{"formula": "tetragonal YSi3", "sg": "I4/mmm, no. 139", "case": "evaluated at temperature T = 600 K", "xc": "r²SCAN", "remark": "metallic, and in good metals electrons carry most of the heat; by r2SCAN, their part is 19 W/(m K) at 300 K; the lattice part leaves out scattering by electrons, so may be too high", "lattice thermal conductivity [W/(m K)]": 1.7, "isotopically pure lattice thermal conductivity [W/(m K)]": 1.7, "lattice thermal conductivity in 100 nm grains [W/(m K)]": 1.5, "lattice thermal diffusivity [mm²/s]": 0.76, "isochoric heat capacity [MJ/(m³ K)]": 2.28, "heat capacity weighted anharmonic linewidth percent of frequency": 5.3}
{"formula": "CdUO4", "sg": "Cmmm", "xc": "r²SCAN", "remark": "without LO-TO splitting", "top optical phonon [cm⁻¹]": 720}
{"formula": "K2Co(H2P2O7)2·2H2O", "sg": "P-1", "xc": "r²SCAN+U", "net moment [μB per atom]": 0.10}
{"formula": "4H-SiC", "xc": "r²SCAN", "Frohlich binding (hole) [meV]": 74, "Frohlich binding (electron) [meV]": 40}
{"formula": "trigonal BiSiTe3", "sg": "P-31m, no. 162", "xc": "r²SCAN with spin–orbit coupling", "remark": "The undoped crystal's own electrons and holes change the coefficient by 10 μV/K or more up to 10¹⁹ per cm³ at 600 K and up to 10¹⁹ at 900 K, and the second set's often at heavier doping and lower temperature too. Those values, of which some even have their sign reversed, hang on the gap, and on giving electrons and holes the same relaxation time. r2SCAN usually makes a gap too narrow. HSE06 gives these bands a gap of 0.34 eV", "undoped conductivity over relaxation time (300 K) [×10¹⁸ per Ω m s]": 0.0058, "undoped conductivity over relaxation time (600 K) [×10¹⁸ per Ω m s]": 0.20, "undoped conductivity over relaxation time (900 K) [×10¹⁸ per Ω m s]": 0.85}
{"formula": "CuCo2S4", "sg": "Fd-3m", "xc": "r²SCAN", "superconducting gap [meV]": 0.32, "gap spread [%]": 15, "London penetration depth [nm]": 95, "coherence length [nm]": 100, "Sommerfeld coefficient with phonon enhancement [mJ/(K² mol of formula units)]": 16, "states of both spins at Fermi level [per eV per atom]": 0.63}
{"formula": "tetragonal MgCdSe2", "sg": "P-4m2, no. 115", "case": "evaluated at temperature T = 300 K", "xc": "r²SCAN+rVV10", "lattice thermal conductivity (a) [W/(m K)]": 7.3, "lattice thermal conductivity (b) [W/(m K)]": 7.3, "lattice thermal conductivity (c) [W/(m K)]": 6.1}
{"formula": "tetragonal Y2Cu2In", "sg": "P4/mbm, no. 127", "xc": "r²SCAN", "highest mode slope [cm-1/GPa]": 4.0, "highest mode Gruneisen parameter": 1.58, "least Gruneisen parameter of modes from 50 cm-1": 0.8, "bulk modulus [GPa]": 77}